Computed values

Crystal; Theory; Remark; Maximum possible log10 k∞ at 200 °C, k∞ in s⁻¹; Maximum possible log10 k∞ at 300 °C, k∞ in s⁻¹; Maximum possible log10 k∞ at 400 °C, k∞ in s⁻¹
gas-phase reaction AlH2(SMe) → AlH2 + SMe; a collision-limit estimate on CCSD(T)//PBE0-D3(BJ); not checked against measurements; -23.9; -16.7; -11.6